Ta2WN3 in P-6m2, (11-20) surface, 7.3 Å film; DFT (PBEsol); E_surf: 2.76 J/m²